Calculated properties

Sr2La2Cu3O10 (I4/mmm); r2SCAN meta-GGA; calculated density: 6.55 g/cm^3; cohesive energy (E_coh): 5.20 eV/atom; DOS at E_F: 0.169 per eV per atom
Cs4CaMg3F12 (R-3m); r2SCAN meta-GGA; calculated density: 4.32 g/cm^3; signed distance to the hull of all other phases (positive above): -11 meV atom⁻¹; cohesive energy (E_coh): 4.60 eV/atom
Sr2Cu2O5 (Pmma); DFT (PBEsol); calculated density: 5.71 g/cm^3; DOS at E_F: 0.49 per eV per atom
ZnNi2Co2O5 (I4/mmm); r2SCAN+U; calculated density: 6.67 g/cm^3; signed distance to the hull of all other phases (positive above): 26 meV atom⁻¹
RbSiF5 (I4/mmm); r2SCAN+rVV10; calculated density: 3.41 g/cm^3; signed distance to the hull of all other phases (positive above): 53 meV atom⁻¹; cohesive energy (E_coh): 4.83 eV/atom
NaHf2VF11 (C2/m); DFT (PBE); calculated density: 4.77 g/cm^3; signed distance to the hull of all other phases (positive above): -9 meV atom⁻¹; cohesive energy (E_coh): 5.54 eV/atom
Sc2CS (R-3m); r2SCAN+rVV10; calculated density: 3.67 g/cm^3; signed distance to the hull of all other phases (positive above): -64 meV atom⁻¹; cohesive energy (E_coh): 6.38 eV/atom
ordered Ba0.5Sr0.5O3 (Pm-3); DFT (PBE); calculated density: 4.43 g/cm^3; signed distance to the hull of all other phases (positive above): 11 meV atom⁻¹; cohesive energy (E_coh): 4.18 eV/atom; DOS at E_F: 0.34 per eV per atom
antimony(III) oxide (Cmc2_1); r2SCAN+D4; calculated density: 5.54 g/cm^3; signed distance to the hull of all other phases (positive above): 17 meV atom⁻¹ [experiment: Sb2O3 (orthorhombic (valentinite), Pccn): density = 5.67 g/cm³ (298 K)]
Y2PtAs (Cmcm); r2SCAN+rVV10; calculated density: 7.97 g/cm^3; signed distance to the hull of all other phases (positive above): 95 meV atom⁻¹; cohesive energy (E_coh): 5.95 eV/atom; DOS at E_F: 0.62 per eV per atom
Ce2ReIr3 (P6_3/mmc); DFT (PBE); calculated density: 15.56 g/cm^3; signed distance to the hull of all other phases (positive above): 41 meV atom⁻¹; cohesive energy (E_coh): 7.04 eV/atom; DOS at E_F: 1.35 per eV per atom
LiSi2B (P212121), no spin; r2SCAN meta-GGA; calculated density: 2.34 g/cm^3; cohesive energy (E_coh): 4.36 eV/atom
FeOCl·2H2O (P21); DFT (PBE); calculated density: 1.64 g/cm^3; signed distance to the hull of all other phases (positive above): 6 meV atom⁻¹; cohesive energy (E_coh): 3.80 eV/atom
Ca5Mg2Rh9B2 (P-6m2); r2SCAN meta-GGA; calculated density: 6.57 g/cm^3; signed distance to the hull of all other phases (positive above): 8 meV atom⁻¹; cohesive energy (E_coh): 4.69 eV/atom; DOS at E_F: 0.51 per eV per atom
CaGaSiH (P-3m1); r2SCAN meta-GGA; calculated density: 3.37 g/cm^3; signed distance to the hull of all other phases (positive above): 23 meV atom⁻¹; cohesive energy (E_coh): 3.44 eV/atom
PbMo6Se8 Chevrel phase; r2SCAN meta-GGA; calculated density: 7.25 g/cm^3; signed distance to the hull of all other phases (positive above): 2 meV atom⁻¹; cohesive energy (E_coh): 4.40 eV/atom; DOS at E_F: 0.47 per eV per atom [experiment: Pb0.5Mo3Se4 (alloy, rhombohedral, R-3): density = 7.42 g/cm³ (directly measured density)]